Calculated properties

r2SCAN+rVV10 gives AgAlSnTe4 (I-4) a shear modulus of 15 GPa and an E-modulus of 39 GPa.
r2SCAN predicts that Sc4As3 (I-43d) has a shear modulus of 48 GPa and an E-modulus of 123 GPa.
r2SCAN+rVV10 predicts that SrBi2Se4 (R-3m) has a shear modulus of 22 GPa and an E-modulus of 54 GPa.
r2SCAN predicts that LaNiSn2 (Cmcm) has a shear modulus of 39 GPa and an E-modulus of 102 GPa.
r2SCAN predicts that Mg36RuIr17 (P4/mmm) has a shear modulus of 54 GPa and an E-modulus of 134 GPa.
r2SCAN gives Y2MnCo2 (Cmce) a shear modulus of 28 GPa and an E-modulus of 74 GPa.
r2SCAN+rVV10 gives Ga3Se4 (R-3m) a shear modulus of 22 GPa and an E-modulus of 57 GPa.
r2SCAN gives Na2AgF4 (P21/c) a shear modulus of 17 GPa and an E-modulus of 45 GPa.
r2SCAN gives Ca4Os6O19 (I23) a shear modulus of 50 GPa and an E-modulus of 133 GPa.
r2SCAN predicts that KN3O4 (P21/c) has a shear modulus of 9 GPa and an E-modulus of 23 GPa.
r2SCAN predicts that Sc2GeS (R-3m) has a shear modulus of 51 GPa and an E-modulus of 129 GPa.
r2SCAN gives Mn2VAl (Fm-3m) a shear modulus of 82 GPa and an E-modulus of 195 GPa.